ωB97X-D3(BJ) predicts that the gas-phase TS for protolytic formation of Ta(CH₃O)₃Br₂ from Ta(CH₃O)₂Br₃ and CH₃OH with release of HBr (singlet path) has a H-Br distance (forming bond) of 1.52 Å and a Mayer bond index for the forming H-Br bond of 0.76.

ωB97X-D3(BJ) predicts that the gas-phase TS for protolytic formation of W(CH₃O)Br₄ from WBr₅ and CH₃OH with release of HBr (doublet path) has a H-Br distance (forming bond) of 1.57 Å and a Mayer bond index for the forming H-Br bond of 0.69.

ωB97X-D3(BJ) predicts that the gas-phase TS for protolytic formation of TaBr₃F₂ from TaBr₄F and HF with release of HBr (singlet path) has a H-Br distance (forming bond) of 1.63 Å and a Mayer bond index for the forming H-Br bond of 0.59.